Computed values

Within PET-OMAD-S (machine-learned potential), ZrWGe2Si2 (space group Amm2) is found to have a formation energy of -0.30 eV/atom.

Within HSE06 hybrid DFT, siderite (FeCO3) (space group R-3c) is found to have a magnetic moment of 0.80 μB/atom.

Within DFT-LDA, ordered Hf₀.₅Zr₀.₅ (space group P-6m2) (1:1 superlattice) is found to have a resistivity times mean free path, ρλ (along c) of 13.74 10⁻¹⁶ Ω m².

NbW2CrAs2 (space group P4mm) was studied in r2SCAN meta-GGA, where its density of states within about 0.4 eV of the Fermi level equals 0.513 states/eV per atom.

ZrTiSi2N4O2 (space group P1) (1 + 1 superlattice) was studied in DFT (PBEsol), where its computed band gap equals 2.78 eV.

A two-dimensional structure of TiSSe was studied in PBE+D3(BJ) (remark: doubtful), where its work function equals 5.47 eV.

AlGaPAs (space group Pmm2) (3 + 3 superlattice) was studied in GFN1-xTB (tight binding), where its volume equals 22.2 Å³/atom.

Within DFT (PBEsol), PdCuSn2 (space group Pmma) is found to have a density of states within about 0.4 eV of the Fermi level of 0.369 states/eV per atom.